Computed values

| compound | case | method | remark | result |
|---|---|---|---|---|
| 3-layer stack of BN in Ab Bc Cb stacking | stacking notation starts at the bottom, capitals mark anions | optB86b-vdW | not checked against measurements | mean electrostatic potential at layer 2's atoms minus layer 1's (from the bottom) 159.6 mV; mean electrostatic potential at layer 3's atoms minus layer 2's (from the bottom) -18.0 mV |
| 4-layer stack of InSe in AbbA BccB CbbC AccA stacking | stacking notation starts at the bottom, capitals mark anions | rev-vdW-DF2 with spin-orbit coupling | not checked against measurements | mean electrostatic potential at layer 2's atoms minus layer 1's (from the bottom) 8.2 mV; mean electrostatic potential at layer 3's atoms minus layer 2's (from the bottom) 0.0 mV; mean electrostatic potential at layer 4's atoms minus layer 3's (from the bottom) -8.2 mV |
| a 5-layer stack of WSe2 in AbA BcB CbC BaB AcA stacking | sites lettered from the bottom, anions in capitals | HSE06 on r²SCAN+rVV10 geometries | not checked against measurements | mean electrostatic potential at layer 2's atoms minus layer 1's (from the bottom) -36.5 mV; mean electrostatic potential at layer 3's atoms minus layer 2's (from the bottom) -0.9 mV; mean electrostatic potential at layer 4's atoms minus layer 3's (from the bottom) -45.5 mV; mean electrostatic potential at layer 5's atoms minus layer 4's (from the bottom) -51.9 mV |
| a 5-layer stack of WS2 in AbA BcB CbC AcA CaC stacking | sites lettered from the bottom, anions in capitals | optB86b-vdW | not checked against measurements | mean electrostatic potential at layer 2's atoms minus layer 1's (from the bottom) -49.8 mV; mean electrostatic potential at layer 3's atoms minus layer 2's (from the bottom) 0.1 mV; mean electrostatic potential at layer 4's atoms minus layer 3's (from the bottom) 57.0 mV; mean electrostatic potential at layer 5's atoms minus layer 4's (from the bottom) -7.4 mV |
| 5-layer stack of H-MoTe2 in AbA BcB AbA BcB AbA stacking | stacking notation starts at the bottom, capitals mark anions | optB86b-vdW | not checked against measurements | mean electrostatic potential at layer 2's atoms minus layer 1's (from the bottom) -42.5 mV; mean electrostatic potential at layer 3's atoms minus layer 2's (from the bottom) 49.6 mV; mean electrostatic potential at layer 4's atoms minus layer 3's (from the bottom) -49.6 mV; mean electrostatic potential at layer 5's atoms minus layer 4's (from the bottom) 42.5 mV |
| 3-layer stack of WSi2N4 in AbBcBbA BcCaCcB AbBcBbA stacking | stacking notation starts at the bottom, capitals mark anions | HSE06 on r²SCAN+rVV10 geometries | not checked against measurements | mean electrostatic potential at layer 2's atoms minus layer 1's (from the bottom) 128.4 mV; mean electrostatic potential at layer 3's atoms minus layer 2's (from the bottom) -128.4 mV |
| stack of α-In2Se3 (fourfold side down), α-In2Se3 (fourfold side down) and α-In2Se3 (fourfold side up) (bottom to top) in AbBcA CbBaC AcBbA stacking | stacking notation starts at the bottom, capitals mark anions | r²SCAN+rVV10 | not checked against measurements; rough, as the gap is nearly or fully closed | mean electrostatic potential at layer 2's atoms minus layer 1's (from the bottom) -1145.6 mV; electron transfer upward from layer 1 to layer 2 -4.63 ×10¹² cm⁻²; mean electrostatic potential at layer 3's atoms minus layer 2's (from the bottom) 48.1 mV; electron transfer upward from layer 2 to layer 3 -1.18 ×10¹² cm⁻² |
| stack of α-In2Se3-type In2S3 (fourfold side down), α-In2Se3-type In2S3 (fourfold side down) and α-In2Se3-type In2S3 (fourfold side up) (bottom to top) in AbBcA BaAcB AcBbA stacking | stacking notation starts at the bottom, capitals mark anions | DFT (LDA) | not checked against measurements; rough, as the gap is nearly or fully closed | mean electrostatic potential at layer 2's atoms minus layer 1's (from the bottom) -1199.7 mV; mean electrostatic potential at layer 3's atoms minus layer 2's (from the bottom) 83.1 mV |
| a 4-layer stack of MoS2 in AbA BcB CbC AcA stacking | sites lettered from the bottom, anions in capitals | optB86b-vdW | not checked against measurements | mean electrostatic potential at layer 2's atoms minus layer 1's (from the bottom) -50.3 mV; mean electrostatic potential at layer 3's atoms minus layer 2's (from the bottom) 0.0 mV; mean electrostatic potential at layer 4's atoms minus layer 3's (from the bottom) 50.3 mV |
| a 3-layer stack of GaSe in AbbA BccB AbbA stacking | sites lettered from the bottom, anions in capitals | r²SCAN+rVV10 | not checked against measurements | mean electrostatic potential at layer 2's atoms minus layer 1's (from the bottom) -11.8 mV; electron transfer upward from layer 1 to layer 2 0.62 ×10¹² cm⁻²; mean electrostatic potential at layer 3's atoms minus layer 2's (from the bottom) 11.8 mV; electron transfer upward from layer 2 to layer 3 -0.62 ×10¹² cm⁻² |
| 4-layer stack of MoSi2N4 in AbBcBbA BcCaCcB CaAbAaC AbBcBbA stacking | stacking notation starts at the bottom, capitals mark anions | DFT (LDA) | not checked against measurements | mean electrostatic potential at layer 2's atoms minus layer 1's (from the bottom) 136.8 mV; mean electrostatic potential at layer 3's atoms minus layer 2's (from the bottom) 136.4 mV; mean electrostatic potential at layer 4's atoms minus layer 3's (from the bottom) 131.2 mV |
| 4-monolayer MoSe2 film in the AbA/BcB/CaC/AbA configuration | stacking notation starts at the bottom, capitals mark anions | rev-vdW-DF2 | not checked against measurements | mean electrostatic potential at layer 2's atoms minus layer 1's (from the bottom) -43.5 mV; mean electrostatic potential at layer 3's atoms minus layer 2's (from the bottom) -55.0 mV; mean electrostatic potential at layer 4's atoms minus layer 3's (from the bottom) -63.6 mV |
| stack of α-In2Se3-type Ga2Se3 (fourfold side down), α-In2Se3-type Ga2Se3 (fourfold side up) and α-In2Se3-type Ga2Se3 (fourfold side up) (bottom to top) in AbBcA BaCcB CbAaC stacking | stacking notation starts at the bottom, capitals mark anions | DFT (LDA) | not checked against measurements; rough, as the gap is nearly or fully closed | mean electrostatic potential at layer 2's atoms minus layer 1's (from the bottom) -13.2 mV; mean electrostatic potential at layer 3's atoms minus layer 2's (from the bottom) 909.5 mV |
| a 4-layer stack of GaS in AbbA BccB AbbA BccB stacking | sites lettered from the bottom, anions in capitals | rev-vdW-DF2 | not checked against measurements | mean electrostatic potential at layer 2's atoms minus layer 1's (from the bottom) -9.0 mV; mean electrostatic potential at layer 3's atoms minus layer 2's (from the bottom) 16.1 mV; mean electrostatic potential at layer 4's atoms minus layer 3's (from the bottom) -22.7 mV |